Computed values

lone copper adatom at a close-packed step on Cu(100) whose edge has nickel in every second site by transition-state theory on r2SCAN+rVV10 (remark: this method missed its lab check on barriers; the added element's arrangement is assumed) → rate per path of hopping along the step's foot (25 °C) 750000 s⁻¹, rate per path of hopping along the step's foot (100 °C) 1.7e+07 s⁻¹, rate per path of hopping along the step's foot (250 °C) 5.7e+08 s⁻¹, rate per path of hopping along the step's foot (400 °C) 4.1e+09 s⁻¹
single Rh adatom at an A-type step on Rh(111) with Mn in every other edge site by transition-state theory on PBEsol (remark: the same calculation in r2SCAN+rVV10 missed its lab check on barriers; the adatom is metastable, as it's lower once it enters or rearranges the surface; the added element's arrangement is assumed) → rate per path of hopping along the step's foot (25 °C) 0.010 s⁻¹, rate per path of hopping along the step's foot (100 °C) 9.7 s⁻¹, rate per path of hopping along the step's foot (250 °C) 23000 s⁻¹, rate per path of hopping along the step's foot (400 °C) 1.7e+06 s⁻¹